Computed values

Crystal, Space group, System, Theory, Remark, Result
InGaZnO4, P2/m, "Zn on Ga's site next to a vacancy of O, Ga and Zn ordered in rows, charge +1, on the O site with 2 Ga at 1.88 to 2.15 Å and 2 Zn at 1.97 Å, atom: Zn with 4 O at 1.92 to 2.13 Å, 2.2 Å from the defect", r2SCAN ΔSCF, "such values missed their lab check, which had only other elements", core-level Zn 2p binding-energy shift (relative to the perfect crystal) 1.16 eV; initial-state part of the Zn 2p shift (relative to the perfect crystal) 1.35 eV; final-state (screening) part of the Zn 2p shift (relative to the perfect crystal) -0.19 eV
amorphous Ga-Zn oxide (Ga:Zn = 1:5), -, "Zn atom (with a share of the trapped electrons; neighbours O at 1.93 and 1.98 Å; nearest metal Zn at 2.53 Å; 1.45 Å from the defect) at an O vacancy (charge 0; the missing O was bonded to 4 Zn; nearest metals Zn at 1.5 Å, Zn at 1.7 Å, Zn at 2.0 Å, Zn at 2.1 Å and Zn at 2.8 Å)", r2SCAN ΔSCF, not checked against measurements; a learned potential made the glass, core-level Zn 2p binding-energy shift (relative to its element's mean in the defect-free film) 0.65 eV
amorphous In-Ga-Zn-O (In:Ga:Zn = 1:3:2), -, "Zn atom (neighbours O at 1.87, 1.97, 1.99 and 2.00 Å; nearest metal Zn at 3.08 Å; 2.41 Å from the defect) at interstitial H (charge +1; as a hydroxyl; nearest metals Zn at 2.4 Å, In at 2.4 Å, Zn at 2.5 Å, Zn at 2.7 Å and Zn at 2.7 Å)", HSE06 ΔSCF on r2SCAN geometries, "not checked against measurements; a learned potential made the glass; without the cell's charged background, about 0.2 eV higher per unit of positive charge", core-level Zn 2p binding-energy shift (relative to its element's mean in the defect-free film) -0.04 eV
a-InZnO (In:Zn = 1:3), -, "Zn atom (neighbours O at 1.94, 1.98 and 2.04 Å; H at 1.72 Å; nearest metal Zn at 2.60 Å; 1.72 Å from the defect) at interstitial H (charge -1; as H on metal; nearest metals Zn at 1.7 Å, Zn at 1.8 Å, Zn at 2.5 Å, Zn at 2.6 Å and Zn at 3.0 Å)", LAK ΔSCF on r2SCAN geometries, "not checked against measurements; a learned potential made the glass; usually not the lowest form at this charge; includes a lasting rearrangement of the glass; without the cell's charged background, about 0.2 eV higher per unit of positive charge", core-level Zn 2p binding-energy shift (relative to its element's mean in the defect-free film) 0.27 eV
zinc monoxide, -, "complex of S on the O site and H at an interstitial site, charge +1, atom: Zn with 3 O at 1.88 to 2.39 Å, 1 S at 2.22 Å and 2 Zn at 2.71 to 2.72 Å, 2.2 Å from the defect", PBEsol ΔSCF on r2SCAN geometries, "such values missed their lab check, which had only other elements", core-level Zn 2p binding-energy shift (relative to the perfect crystal) 1.28 eV
amorphous In-Ga-Zn-O (In:Ga:Zn = 5:1:6), -, metal with a share of the trapped electrons at interstitial H (charge -1; with two electrons trapped on metals), LAK ΔSCF on r2SCAN geometries, "not checked against measurements; a learned potential made the glass; without the cell's charged background, about 0.2 eV higher per unit of positive charge; most sites may ionize in a larger cell; some sites aren't minima in HSE06; most sites include a lasting rearrangement of the glass; most sites are probably less stable than at charge +1", "core-level Zn 2p binding-energy shift (relative to its element's mean in the defect-free film, lowest of 7 sites where that is Zn) -0.64 eV; core-level Zn 2p binding-energy shift (relative to its element's mean in the defect-free film, highest of 7 sites where that is Zn) 0.31 eV"
a-HfO₂/a-InGaZnO₄ stack, -, Zn atom (bonded to 4 O at 1.93 to 2.16 Å; 2.2 Å from the defect's centre; 6.8 Å into the amorphous InGaZnO4 from the interface) at an O vacancy (charge 0; 6.5 Å into the amorphous InGaZnO4 from the interface) in a stack, PBEsol ΔSCF on HSE06 geometries, atoms' shifts narrowly missed their lab check; one small model of the interface, core-level Zn 2p binding-energy shift (relative to the same atom without the defect) 0.40 eV; initial-state part of the Zn 2p shift (relative to the same atom without the defect) 0.78 eV; final-state (screening) part of the Zn 2p shift (relative to the same atom without the defect) -0.38 eV
amorphous In-Ga-Zn-O (In:Ga:Zn = 1:1:2), -, "Zn atom (neighbours O at 1.93, 1.98, 2.00 and 2.02 Å; nearest metal In at 2.99 Å; 2.81 Å from the defect) at interstitial H (charge +1; as a hydroxyl; nearest metals Zn at 2.6 Å, In at 2.6 Å, In at 2.8 Å, Zn at 2.8 Å and Ga at 3.0 Å)", HSE06 ΔSCF on r2SCAN geometries, "not checked against measurements; a learned potential made the glass; without the cell's charged background, about 0.2 eV higher per unit of positive charge", core-level Zn 2p binding-energy shift (relative to its element's mean in the defect-free film) 0.14 eV
amorphous In-Ga-Zn oxide (In:Ga:Zn = 1:1:4), -, "Zn atom (with a share of the trapped electrons; neighbours O at 2.01, 2.02 and 2.04 Å; nearest metal Zn at 2.55 Å; 1.87 Å from the defect) at an O vacancy (charge 0; the missing O was bonded to 4 Zn; nearest metals Zn at 1.7 Å, Zn at 1.9 Å, Zn at 1.9 Å, Zn at 3.0 Å and In at 3.4 Å)", HSE06 ΔSCF on r2SCAN geometries, not checked against measurements; a learned potential made the glass, core-level Zn 2p binding-energy shift (relative to its element's mean in the defect-free film) -0.20 eV
amorphous In-Ga-Zn-O (In:Ga:Zn = 1:3:6), -, "Zn atom (neighbours O at 1.95, 1.98, 2.05 and 2.07 Å; nearest metal In at 3.11 Å), pristine structure from quench run 3", HSE06 ΔSCF on r2SCAN geometries, not checked against measurements; a learned potential made the glass, core-level Zn 2p binding-energy shift (relative to its element's mean in the defect-free film) -0.26 eV
amorphous In-Ga-Zn-O (In:Ga:Zn = 2:1:1), -, "Zn atom (neighbours O at 1.90, 1.91, 2.05 and 2.31 Å; nearest metal Ga at 3.21 Å; 3.06 Å from the defect) at an O vacancy (charge +2; the missing O was bonded to 3 In and 1 Zn; nearest metals In at 2.1 Å, In at 2.4 Å, Zn at 2.5 Å, In at 2.8 Å and Zn at 3.1 Å)", r2SCAN ΔSCF, "not checked against measurements; a learned potential made the glass; includes a lasting rearrangement of the glass; without the cell's charged background, about 0.2 eV higher per unit of positive charge", core-level Zn 2p binding-energy shift (relative to its element's mean in the defect-free film) 0.12 eV
amorphous In-Zn oxide (In:Zn = 1:1), -, "Zn atom (with a share of the trapped electrons; neighbours O at 1.90, 1.94 and 1.97 Å; nearest metal Zn at 3.04 Å; 2.55 Å from the defect) at an O vacancy (charge 0; the missing O was bonded to 3 In and 1 Zn; nearest metals In at 2.0 Å, In at 2.4 Å, Zn at 2.6 Å, In at 2.8 Å and Zn at 3.4 Å)", HSE06 ΔSCF on r2SCAN geometries, not checked against measurements; a learned potential made the glass, core-level Zn 2p binding-energy shift (relative to its element's mean in the defect-free film) 0.50 eV
amorphous In-Zn oxide (In:Zn = 2:1), -, "Zn atom (neighbours O at 1.93, 1.95, 1.97 and 1.98 Å; nearest metal In at 3.13 Å), defect-free, quenched sample 2", HSE06 ΔSCF on r2SCAN geometries, not checked against measurements; a learned potential made the glass, core-level Zn 2p binding-energy shift (relative to its element's mean in the defect-free film) -0.49 eV
amorphous In-Ga-Zn-O (In:Ga:Zn = 1:2:1), -, "Zn atom (neighbours O at 1.92, 1.94 and 2.01 Å; H at 1.67 Å; nearest metal Zn at 2.98 Å; 1.67 Å from the defect) at interstitial H (charge -1; as H on metal; nearest metals Zn at 1.7 Å, Ga at 1.9 Å, Zn at 2.6 Å, Ga at 2.9 Å and In at 3.0 Å)", r2SCAN ΔSCF, "not checked against measurements; a learned potential made the glass; usually not the lowest form at this charge; includes a lasting rearrangement of the glass; without the cell's charged background, about 0.2 eV higher per unit of positive charge", core-level Zn 2p binding-energy shift (relative to its element's mean in the defect-free film) -0.33 eV
a-InZnO (In:Zn = 1:5), -, "Zn atom (with a share of the trapped electrons; neighbours O at 1.95 and 2.00 Å; nearest metal Zn at 2.42 Å; 1.94 Å from the defect) at an O vacancy holding one H (charge -1; as H on metal; the missing O was bonded to 4 Zn; nearest metals Zn at 1.8 Å, Zn at 1.9 Å, Zn at 2.2 Å, Zn at 2.8 Å and Zn at 3.4 Å)", r2SCAN ΔSCF, "not checked against measurements; a learned potential made the glass; it may ionize in a larger cell; metals trap two of the electrons, and in HSE06 such forms are almost never as stable as charge +1; without the cell's charged background, about 0.2 eV higher per unit of positive charge", core-level Zn 2p binding-energy shift (relative to its element's mean in the defect-free film) 0.55 eV
a-HfO₂/a-In₃GaZn₂O₈ stack, -, Zn atom (bonded to 5 O at 1.90 to 2.16 Å; 6.9 Å into the amorphous In3GaZn2O8 from the interface) in a stack, HSE06 ΔSCF, atoms' shifts narrowly missed their lab check; one small model of the interface, core-level Zn 2p binding-energy shift (relative to the mean line inside the amorphous In3GaZn2O8) -0.19 eV
amorphous In-Ga-Zn-O (In:Ga:Zn = 2:1:2), -, "Zn atom (with a share of the trapped electrons; neighbours O at 1.98 and 2.07 Å; nearest metal Zn at 2.41 Å; 2.55 Å from the defect) at an O vacancy holding one H (charge -1; as H on metal; the missing O was bonded to 2 In and 2 Zn; nearest metals In at 2.2 Å, In at 2.2 Å, Zn at 2.5 Å, Zn at 2.9 Å and Zn at 3.0 Å)", HSE06 ΔSCF on r2SCAN geometries, "not checked against measurements; a learned potential made the glass; it may ionize in a larger cell; metals trap two of the electrons, and in HSE06 such forms are almost never as stable as charge +1; includes a lasting rearrangement of the glass; without the cell's charged background, about 0.2 eV higher per unit of positive charge", core-level Zn 2p binding-energy shift (relative to its element's mean in the defect-free film) 0.14 eV
amorphous In-Ga-Zn-O (In:Ga:Zn = 4:2:3), -, "Zn atom (neighbours O at 1.93, 1.98, 2.17 and 2.37 Å; H at 1.70 Å; nearest metal Zn at 2.61 Å; 1.7 Å from the defect) at an O vacancy holding one H (charge +1; as H on metal; the missing O was bonded to 1 In, 1 Ga and 2 Zn; nearest metals Zn at 1.9 Å, Zn at 2.0 Å, Ga at 2.9 Å, Ga at 3.0 Å and In at 3.7 Å)", HSE06 ΔSCF on r2SCAN geometries, "not checked against measurements; a learned potential made the glass; includes a lasting rearrangement of the glass; without the cell's charged background, about 0.2 eV higher per unit of positive charge", core-level Zn 2p binding-energy shift (relative to its element's mean in the defect-free film) 0.45 eV
a-GaZnO (Ga:Zn = 1:1), -, "random atom, pristine", LAK ΔSCF on r2SCAN geometries, not checked against measurements; a learned potential made the glass, "core-level Zn 2p binding-energy shift (relative to its element's mean in the defect-free film, lowest of 4 sites) -0.54 eV; core-level Zn 2p binding-energy shift (relative to its element's mean in the defect-free film, highest of 4 sites) 0.34 eV; scatter (1σ) of the core-level Zn 2p binding-energy shift (over 4 sites) 0.39 eV"
a-HfO₂/a-InGaZn₄O₇ stack, -, Zn atom (bonded to 5 O at 1.96 to 2.26 Å; 2.2 Å into the amorphous InGaZn4O7 from the interface) in a stack, HSE06 ΔSCF, atoms' shifts narrowly missed their lab check; one small model of the interface, core-level Zn 2p binding-energy shift (relative to the mean line inside the amorphous InGaZn4O7) -0.21 eV
amorphous In-Ga-Zn-O (In:Ga:Zn = 2:2:1), -, "Zn atom (neighbours O at 1.95, 1.96, 2.02 and 2.05 Å; nearest metal In at 3.05 Å), pristine structure from quench run 8", r2SCAN ΔSCF, not checked against measurements; a learned potential made the glass, core-level Zn 2p binding-energy shift (relative to its element's mean in the defect-free film) 0.42 eV
amorphous In-Ga-Zn-O (In:Ga:Zn = 10:1:1), -, "Zn atom (neighbours O at 1.91, 1.96, 2.02 and 2.08 Å; nearest metal In at 3.06 Å; 2.66 Å from the defect) at interstitial H (charge +1; as a hydroxyl; nearest metals In at 2.5 Å, In at 2.7 Å, Zn at 2.7 Å, In at 2.9 Å and In at 3.1 Å)", HSE06 ΔSCF on r2SCAN geometries, "not checked against measurements; a learned potential made the glass; without the cell's charged background, about 0.2 eV higher per unit of positive charge", core-level Zn 2p binding-energy shift (relative to its element's mean in the defect-free film) 0.55 eV